DFT results

compound; system; functional; remark; ΔG(separated reactants → reactant complex) at 25 °C [kJ mol⁻¹]; Gibbs free energy change at 25 °C from the separated reactants to transition state 1 (Si-F bond-forming step) [kJ mol⁻¹]; Gibbs energy change from the separated reactants to the first intermediate (adduct) at 25 °C [kJ mol⁻¹]; ΔG(separated reactants → TS2) for Si–Si bond cleavage at 25 °C [kJ mol⁻¹]; relative Gibbs energy ΔG of INT2 (bond cleaved, incoming group bound to the central atom, 25 °C, separated reactants as zero) [kJ mol⁻¹]; Gibbs energy ΔG of transition state 3 (hydrogen transfer step) with respect to infinitely separated reactants at 25 °C [kJ mol⁻¹]
cleavage of the Si(OH)2-Si back bond (the Si-Si bond) by aqueous F⁻ and NH4⁺ on an edge of a ten-atom Si cluster capped with H, representing a Si(100) face; explicit solvation by 3 extra waters, 1 molar etchant in preassociated form, associative channel; ωB97M-V/C-PCM//B3LYP-D4; this method missed its lab check; 12.9; 42.1; 20.1; 29.5; 9.5; 21.8